DFT results

## Fe2VAl intermetallic (No. 139), spin-unpolarized
r²SCAN results
volume: 11 Å³ per atom

## NpNiB4 (Pbam)
PBEsol results
volume: 9 Å³ per atom